Crystal; Symmetry; Theory; K/G; Longitudinal wave velocity [km/s]; Transverse sound velocity [km/s]; Average sound speed v_avg [km/s]; θ_Debye [K]; Amorphous limit of the lattice thermal conductivity [W m⁻¹ K⁻¹]
LaSO4Cl; P21/c, No. 14; r2SCAN; 2.16; 4.60; 2.46; 2.75; 327; 0.85